OH-functionalized amorphous SiO2 (4.1 groups/nm²), reaction O-H* + AlMe3 → O-AlMe2* + CH4 (first ligand exchange), lateral cell size 1.45 nm² / HSE06-D3(BJ)//r²SCAN+rVV10 (remark: one patch of a glass that a learned potential made) / calculated thin-slab band gap including surface states before the reaction: 7.32 eV / pre-reaction HOMO level of the slab relative to E_vac: -9.09 eV / pre-reaction slab LUMO (vs. vacuum): -1.78 eV / calculated energy gap of the thin slab including surface states at the reaction's saddle point: 5.43 eV / calculated thin-slab E_g including surface states after reaction and desorption of any gaseous byproduct: 5.31 eV / E_HOMO (slab, vs. vacuum, after reaction, any gas product removed): -7.03 eV